Calculated properties

According to DD-PBE0, interstitial hydrogen in amorphous In2O3 (sample #3 (180 atoms), Fermi level at the CBM, relative to ½H2) (remark: a learned potential made the glass; not checked against measurements; includes a lasting rearrangement of the glass) has a formation energy at the most stable site (charge -1, as a hydroxyl beside two trapped electrons) of -0.66 eV.
At the DFT-PBEsol level, polar Pca2₁ HfO2 containing Nd on 12.5% of cation sites together with compensating O-site vacancies on 3.12% of O sites (zero external stress, single Hf28Nd4O62 SQS cell, concerted ferroelectric switching by O migration across the cation layers via Pbcm) (remark: not checked against measurements; the polar phase is strongly distorted; includes an atom's hop to another site) shows a switching barrier of 184.7 meV per formula unit, an energy of the reversed state relative to the start, with the dopants left in place of 25.7 meV per formula unit and a spontaneous polarization (half the charge switched along c) of 75.3 μC/cm².